First-principles data

We ran r²SCAN on Ti3Ni3Pt2 in Pmmm and found that its bulk resistivity times mean free path along the axis where the product is largest is 19.3 ×10⁻¹⁶ Ω m² and its spin polarization of the current is 1 %.
When TaNbC in Pnma is calculated with r²SCAN, the bulk resistivity times mean free path along the axis where the product is largest is 40.5 ×10⁻¹⁶ Ω m².
When the Nb-W-Ni compound NbWNi₆ in #25 is calculated with r²SCAN, the bulk resistivity times mean free path along the axis where the product is largest is 26.3 ×10⁻¹⁶ Ω m².
We ran r²SCAN on calcium ruthenium arsenide (CaRuAs₂) in #129 and found that its bulk resistivity times mean free path along the axis where the product is largest is 358 ×10⁻¹⁶ Ω m².
We ran r²SCAN on the Mn-Sn compound Mn₅Sn₇ in #107 and found that its bulk resistivity times mean free path along the axis where the product is largest is 29.2 ×10⁻¹⁶ Ω m² and its spin polarization of the current is -9 %.
We ran r2SCAN+rVV10 on BaAg2SbAs in P4/nmm and found that its bulk resistivity times mean free path along the axis where the product is largest is 67.0 ×10⁻¹⁶ Ω m².
When CaIrSiN in #129 is calculated with r²SCAN, the bulk resistivity times mean free path along the axis where the product is largest is 145 ×10⁻¹⁶ Ω m².
When magnesium palladium antimonide (MgPd₂Sb) in #123 is calculated with r²SCAN, the bulk resistivity times mean free path along the axis where the product is largest is 12.1 ×10⁻¹⁶ Ω m².
We ran r²SCAN on the Hf-Ru-Pt-Cu compound HfRuPtCu in #47 and found that its bulk resistivity times mean free path along the axis where the product is largest is 16.1 ×10⁻¹⁶ Ω m² and its spin polarization of the current is -16 %.
We ran r²SCAN on YRh4P2 in P42/mnm and found that its bulk resistivity times mean free path along the axis where the product is largest is 18.3 ×10⁻¹⁶ Ω m².
When Gd2Co12P7 in P-6 is calculated with r²SCAN, the bulk resistivity times mean free path along the axis where the product is largest is 51.5 ×10⁻¹⁶ Ω m² and the spin polarization of the current is 68 %.
When palladium zinc bismuth arsenide (Pd₇ZnBi₂As₂) in #12 is calculated with r²SCAN, the bulk resistivity times mean free path along the axis where the product is largest is 38.2 ×10⁻¹⁶ Ω m².
When the Zr-Fe-Rh compound Zr₃FeRh₂ in #123 is calculated with r²SCAN, the bulk resistivity times mean free path along the axis where the product is largest is 15.2 ×10⁻¹⁶ Ω m² and the spin polarization of the current is 32 %.
When lanthanum palladium zinc silicide (LaPdZn₂Si) in #44 is calculated with r²SCAN, the bulk resistivity times mean free path along the axis where the product is largest is 16.1 ×10⁻¹⁶ Ω m².
When the La-Ni-Ga-Sn compound La₂Ni₄Ga₃Sn in #115 is calculated with r²SCAN, the bulk resistivity times mean free path along the axis where the product is largest is 26.0 ×10⁻¹⁶ Ω m².
When the Ca-Rh-Ag compound Ca₆Rh₂Ag in #71 is calculated with r²SCAN, the bulk resistivity times mean free path along the axis where the product is largest is 35.5 ×10⁻¹⁶ Ω m² and the spin polarization of the current is 12 %.